Computed values

We ran LAK on r2SCAN geometries on an H atom (neighbours Ga at 1.59 Å (which has 3 O), In at 2.36 Å (4 O); nearest O at 2.55 and 2.58 Å) at an O vacancy holding one H (charge +1; as H on metal; the missing O was bonded to 2 In, 1 Ga and 1 Zn; nearest metals Ga at 1.8 Å, Zn at 2.2 Å, In at 2.6 Å, In at 2.8 Å and Ga at 3.3 Å) in a-InGaZnO4 (cooling rate 270 K/ps) (remark: such values missed their lab check, which had only other elements; a learned potential made the glass) and found that its ²H quadrupole coupling C_Q (eQV_zz/h) is 0.069 MHz and its quadrupole asymmetry parameter η is 0.13.